Simulation summary

Q: What does r²SCAN+rVV10//rev-vdW-DF2 give for the reaction Ru(EtCp)* + O* → Ru* + cyclo[C(CH2CH3)(O)CHCHCHCH]* on Ru(10-15) (remark: the same calculation in rev-vdW-DF2 missed its lab check; the saddle is only one stage's, and another may be higher; the barrier may be far too high, as the path may not begin at the reactant's lowest pose; DFT didn't follow the whole path)?
A: The activation barrier with respect to the separately adsorbed reactants is 2.89 eV.

Q: What does RPBE//rev-vdW-DF2 give for the reaction PhMe* + O* → cyclo[C(CH2)CHCHCHCHCH]* + OH* on Mo(110)?
A: The activation barrier with respect to the separately adsorbed reactants is 1.34 eV.